{"formula": "AlN", "case": "pair made of a substitutional Sc impurity at the Al site and a substitutional Zr impurity at the Al site, charge -1, spin 1, about Cs symmetry, nucleus: Al with 4 N at 1.87 to 1.88 Å, 2.89 Å from the atom with the most spin, mean of 2 alike", "xc": "hybrid DFT (HSE06)", "remark": "the isotropic part lacks core polarization", "aluminum-27 A-tensor principal value closest to zero [MHz]": 2.27, "aluminum-27 A-tensor principal value ranked second by magnitude [MHz]": 2.94, "largest-magnitude principal value of the ²⁷Al hyperfine tensor [MHz]": 4.97}
{"formula": "alpha-Al₂O₃", "sg": "R3̄c", "case": "substitutional Ir impurity at the Al site, charge -2, spin 1, about C3 symmetry, nucleus: Al with 6 O at 1.81 to 2.08 Å, 2.76 Å from the atom with the most spin, mean of 3 alike", "xc": "hybrid DFT (HSE06)", "remark": "this charge is never the stable one; the isotropic part lacks core polarization", "aluminum-27 A-tensor principal value closest to zero [MHz]": -0.99, "aluminum-27 A-tensor principal value ranked second by magnitude [MHz]": -3.34, "largest-magnitude principal value of the ²⁷Al hyperfine tensor [MHz]": -3.43}